Simulation summary

InGaZnO$_{4}$ in the amorphous phase, In atom (bonded to 5 O at 2.10 to 2.27 Å), melt-quench model no. 3, without defects / LAK on r2SCAN geometries (remark: such values missed their lab check, which had only other elements; a learned potential made the glass) / quadrupole coupling C_Q of ¹¹⁵In: 91 MHz